DFT results

Calculations on Ba$_{3}$ZrHf$_{2}$O$_{9}$ in No. 123 with MACE-MPA-0 (machine-learned potential) yield a Voigt–Reuss–Hill shear modulus of 92.84 GPa, a Young's modulus (Voigt–Reuss–Hill average) of 232.4 GPa, a Poisson's ratio ν$_{H}$ in the Hill approximation of 0.252, a longitudinal sound velocity v$_{l}$ (polycrystalline) of 6.156 km s⁻¹, a polycrystalline transverse sound velocity of 3.546 km s⁻¹ and a Debye temperature from elastic wave velocities of 474.8 K.